With PET-MAD-S 1.6 (machine-learned potential), we obtain for SrMg2Pt (R3m) a C44 of 16.29 GPa, an isotropic Poisson ratio (VRH) of 0.301, a polycrystalline longitudinal sound velocity of 3.573 km s⁻¹, an isotropic aggregate VS of 1.908 km s⁻¹ and a Debye temperature (elastic) of 213.2 K. Calculations on tetragonal Sb2Ga2O4SeS (I4mm) with DFT-PBEsol yield a formation energy from the elements of -1.2 eV per atom. With HISS, we obtain for Ag2Al6As3PTe4 (Fmm2) (remark: doubtful: it includes the strain energy of another functional's geometry) an alloy formation enthalpy from the P-4m2 parent compounds AgAl3As2Te2 and AgAl3P2Te2 of 0.901 meV per atom. Calculations on Hf substituting for V in NaAgV2O4F4 (P2/c) (1 in 8) with DFT-HSE06 yield a theoretical width of the largest electronic gap close to EF of 1.533 eV, a theoretical occupied-unoccupied gap of 1.361 eV, a total magnetization of the cell of 1 μB and a largest local spin magnetic moment μ_spin of 0.375 μB. Calculations on the (111) surface of CdO (Pm-3n) (7.2 Å film) with DFT (LDA) yield an ionization energy of 6.2 eV. Calculations on monoclinic In4Al2P2SbAs3 (Pm) with PET-OMAD-S (machine-learned potential) yield a polycrystalline longitudinal sound velocity of 4.353 km s⁻¹, an isotropic aggregate VS of 2.308 km s⁻¹ and a Debye temperature (elastic) of 258.1 K. Calculations on a hexagonal zinc molybdenum nitride ZnMoN2(11-20) slab (P63mc) (5.8 Å film) with HSEsol yield a CBM depth below vacuum of 3.5 eV. Calculations on a neutral vacancy on the strontium sublattice in tetragonal strontium rhodium phosphide SrRh4P3 (P4/mmm) (32-atom cell) with DFT-r2SCAN yield an average outward breathing displacement of the defect's nearest neighbours of -0.001 Å and a maximum displacement of a host atom from its unrelaxed position of 0.012 Å.